DFT results

## Ca8Al3 intermetallic (P-1, No. 2), (001)-oriented surface, terminated by a half-occupied layer of Ca, with Ca beneath
r2SCAN results
E_vac − E_F: 2.4 eV

## C15 LaMg2 (Fd-3m), (110) surface, ending in half a plane of Mg over LaMg
r2SCAN results
E_vac − E_F: 3.5 eV

## Ba12Ga3O4 (barium gallium oxide) (Im-3, No. 204), (100)-oriented surface, terminated by 2 Ba, with 2 Ba and 4 O beneath
r2SCAN+rVV10 results
E_vac − E_F: 2.5 eV

## Ni8Pd (I4/mmm), (110) surface, ending in 3 Ni over 3 Ni
r2SCAN results
E_vac − E_F: 4.9 eV

## SrAg2GeSi (101) surface (I4mm, No. 107), terminated by a half-occupied layer of Sr, with Ag and Si beneath
r2SCAN results
E_vac − E_F: 2.5 eV

## Ta2VC2 (tantalum vanadium carbide) (C2/m, No. 12), (010)-oriented surface, Ta2VC2-terminated, with Ta2VC2 beneath
r2SCAN results
E_vac − E_F: 4.1 eV

## half-Heusler ScNiBi (F-43m), (100) surface, ending in half a plane of Ni over ScBi
r2SCAN results
E_vac − E_F: 3.5 eV

## PrFeGe3 (praseodymium iron germanide) (I4mm, No. 107), (110)-oriented surface, terminated by 2 Ge, with PrFeGe beneath
r2SCAN results
E_vac − E_F: 4.4 eV

## Sr2Zn4AlSi3 (P-4m2), (100) surface, ending in SrZn2Si2 over SrZn2AlSi
r2SCAN results
E_vac − E_F: 3.6 eV

## full-Heusler Fe2VSn (111) surface, Sn-terminated, with Fe beneath
r2SCAN results
E_vac − E_F: 4.8 eV

## ordered Mg0.25Zn0.75 (10-11) surface (R-3m, No. 166), terminated by a half-occupied layer of Mg, with Zn beneath
r2SCAN results
E_vac − E_F: 4.0 eV

## CaCo2GeSi (I4mm), (001) surface, ending in half a plane of Ca over Si
r2SCAN results
E_vac − E_F: 1.9 eV

## Hf2Ru3Sb2 (hafnium ruthenium antimonide) (R3m, No. 160), (10-11)-oriented surface, Hf-terminated, with Ru, Sb, Ru, Hf and Ru beneath
r2SCAN results
E_vac − E_F: 3.3 eV

## Sc2TiRh5B2 (scandium titanium rhodium boride) (P4/mbm, No. 127), (311)-oriented surface, terminated by a half-occupied layer of Rh, with ScRhB beneath
r2SCAN results
E_vac − E_F: 4.2 eV

## TiCoGe (titanium cobalt germanide) (P-62m, No. 189), (11-21)-oriented surface, terminated by 2 Ge, with 2 Ti beneath
r2SCAN results
E_vac − E_F: 4.6 eV

## YRu2P2 (yttrium ruthenium phosphide) (I4/mmm, No. 139), (001)-oriented surface, terminated by a half-occupied layer of Y, with P beneath
r2SCAN results
E_vac − E_F: 2.6 eV

## Y3Mg3Ir2Pd intermetallic (P-62m, No. 189), (0001)-oriented surface, Y3Pd-terminated, with Mg3Ir2 beneath
r2SCAN results
E_vac − E_F: 3.2 eV

## CaCr2Al10 (P4/nmm), (210) surface, ending in CrAl3 over 2 Ca
r2SCAN results
E_vac − E_F: 3.7 eV

## Co5Al3 intermetallic (Cmmm, No. 65), (010)-oriented surface, Co2Al2-terminated, with Co3Al beneath
r2SCAN results
E_vac − E_F: 4.8 eV

## ScFeC2 (scandium iron carbide) (P4/nmm, No. 129), (001)-oriented surface, ScC-terminated, with C beneath
r2SCAN results
E_vac − E_F: 3.8 eV

## C14 MgCo2 (P63/mmc), (10-11) surface, ending in MgCo over Mg
r2SCAN results
E_vac − E_F: 3.6 eV

## Cr5S8 (chromium sulfide) (C2/m, No. 12), (20-1)-oriented surface, terminated by a half-occupied layer of Cr, with 3 S beneath
r2SCAN results
E_vac − E_F: 5.1 eV

## Ta3Sn intermetallic (Pm-3n, No. 223), (100)-oriented surface, Ta-terminated, with Ta2Sn beneath
r2SCAN results
E_vac − E_F: 3.7 eV

## CaY3In2 intermetallic (Pmma, No. 51), (100)-oriented surface, CaY-terminated, with Y2In2 beneath
r2SCAN results
E_vac − E_F: 2.3 eV